DFT results

When InCd₂KSe₂S₂ (space group Fmm2) is calculated with DFT (r2SCAN), the volume per atom is 28.8 Å^3/atom.
When Al₂PtHf₆ (space group P-62m) is calculated with DFT (r2SCAN), the near-Fermi-level density of states (DOS, window half-width ≈ 0.2 eV) is 0.731 states/eV per atom.
We ran GW (G0W0@HSE06) on Na2SrGeCl6 (space group R3) and found that its computed E_gap is 6.52 eV.
When Bi2OS2 (space group P4/nmm) (+3% biaxial strain in the (110) plane) is calculated with HSE06+D3, the lowest optical phonon frequency at Γ (imaginary shown as negative) is -116.2 1/cm.
We ran optB88-vdW on ScSbSeTe2 (space group C2/m) and found that its electron effective mass is 0.58 m0.
We ran AM05 on Nb3VMo4 (space group P4/mmm) and found that its near-Fermi-level density of states (DOS, window half-width ≈ 0.2 eV) is 0.627 states/eV per atom.
When Al₄CuAg₂Rh (space group P3m1) is calculated with DFT (r2SCAN), the lowest optical phonon frequency at Γ (imaginary shown as negative) is 47.81 1/cm.
We ran hybrid DFT (HSE06) on CdMg₂P₂ (space group P3m1) and found that its computed E_gap is 1.38 eV.
We ran HSE06+D3 on 3R-WS₂ (space group R3m) (-1.6% [1-100] uniaxial strain) and found that its ⟨ε⊥⟩ is 0.339 %.
We ran PET-OMAD-S (machine-learned potential) on CuAg (space group P4/mmm) and found that its volume per atom is 14.0 Å^3/atom.
When Cd₄SSe₂Te (space group P-4m2) is calculated with Stillinger-Weber (force field), the G_Hill is 28.47 GPa, the aggregate Young's modulus Y (VRH) is 72.04 GPa, the C11 is 87.63 GPa, the C12 is 26.94 GPa, the C13 is 36.84 GPa and the C33 is 84.26 GPa.
We ran GFN1-xTB (tight binding) on In₄P₃As (space group P3m1) and found that its lowest optical phonon frequency at Γ (imaginary shown as negative) is 29.00 1/cm.
When Cd2Be2S3Se (space group R3m) (-1% uniaxial strain along [1-100]) is calculated with DFT (r2SCAN), the unit-cell parameter a is 3.794 Å, the c-axis lattice parameter is 38.77 Å, the mass per unit volume is 4.278 g/cm^3, the ⟨dNN⟩ is 2.283 Å, the shortest bond length from Se to its first coordination sphere is 2.210 Å and the d_max from Se to its first coordination shell is 2.319 Å.
When MoSSe (space group Pnma) is calculated with r2SCAN-L (remark: doubtful: it includes the strain energy of another functional's geometry), the formation energy per atom is -0.44 eV atom⁻¹.
When MgCd2Be2Te5 (space group I-4m2) (+1.12% shear strain between [001] and [110]) is calculated with DFT (r2SCAN), the energy difference ΔE with respect to the unstrained lattice is 0.266 meV per atom and the shear stress is 0.258 GPa.
When Ni₂Ti₂GeSi (space group R3m) is calculated with hybrid DFT (HSE06), the mass per unit volume is 6.049 g/cm^3, the ⟨dNN⟩ is 2.393 Å, the unit-cell parameter a is 3.935 Å, the c-axis lattice parameter is 38.55 Å and the mean distance d_avg of the 8 nearest atoms from the Ni site is 2.410 Å.
We ran DFT-PBEsol on Sc₃S₂ (space group R-3m) (-1.2% [0001] uniaxial strain) and found that its c-axis resistivity scaling figure of merit (ρ0λ) is 17.78 10⁻¹⁶ Ω m², its energy difference ΔE with respect to the unstrained lattice is 0.971 meV per atom and its uniaxial stress σ (positive in tension) is -1.340 GPa.
We ran DFT (LDA) on Ga₃AlSr₄O₁₀ (space group Fmm2) and found that its electron effective mass is 0.26 m0.
We ran DFT-PBEsol on SrOF (space group C2/m) (using the CaOF cell parameters) and found that its lowest optical phonon frequency at Γ (imaginary shown as negative) is 45.11 1/cm, its average high-frequency dielectric constant is 2.855 and its zero-frequency electronic refractive index (directional average) is 1.690.
When ZnLuNO (space group P4/mmm) is calculated with hybrid DFT (HSE06), the lowest optical phonon frequency at Γ (imaginary shown as negative) is -132.7 1/cm.
We ran DFT (LDA) on Tl₂HgCl₂ (space group I4/mmm) and found that its hole conductivity effective mass (directional harmonic mean) is 2.051 m0.
We ran rVV10 on GeZr2S3Se3 (space group P3m1) and found that its volume per atom is 23.6 Å^3/atom.
When InY₃N (space group Pm-3m) (+1.5% (001) biaxial strain) is calculated with BEEF-vdW, the lowest optical phonon frequency at Γ (imaginary shown as negative) is 107.8 1/cm.
When RhLaSi₂ (space group R-3m) is calculated with AM05, the formation energy per atom is -0.96 eV atom⁻¹.